MACE-MPA-0 (machine-learned potential) predicts that a neutral B vacancy (site 3 of 3) in PuOsB4 [Cmmm] (supercell size: 24 atoms, reference: pure elements) (remark: not the ground state) has a defect formation energy of 1.3 eV.
r2SCAN+SOC gives neutral antisite Se on the W sublattice (next to 5 S and 1 Se) in TaW3S7Se [Pm] (supercell size: 24 atoms, reference: pure elements) (remark: doubtful: it includes the strain energy of another functional's geometry) a defect formation energy of 6.0 eV.
r2SCAN meta-GGA gives a neutral Ge vacancy in HfNiGe [F-43m] (supercell size: 24 atoms, reference: pure elements) a defect formation energy of 4.7 eV.
optB88-vdW gives a neutral Zr vacancy in HfZr2 [P6/mmm] (36-atom cell, Zr-rich) (remark: doubtful: it includes the strain energy of another functional's geometry) a defect formation energy of 1.9 eV.
DFT (PBEsol) predicts that a neutral H interstitial in K2Zn3O4 [C2/c] (supercell size: 36 atoms, reference: pure elements) has a defect formation energy of 0.9 eV.
HSE06 hybrid DFT gives neutral antisite Te on the Se sublattice in Cd6SSe2Te3 [Pmm2] (supercell size: 24 atoms, reference: pure elements) a defect formation energy of 0.3 eV.
MACE-MPA-0 (machine-learned potential) predicts that a neutral Zr vacancy (next to 12 Al, 3 Y and 1 Zr) in YZr3Al8 [R3m] (supercell size: 36 atoms, reference: pure elements) has a defect formation energy of 2.3 eV.
r2SCAN meta-GGA gives a neutral N interstitial in Mo12IrNiAl2 [Pmm2] (32-atom cell, from the pure elements) a defect formation energy of 0.7 eV.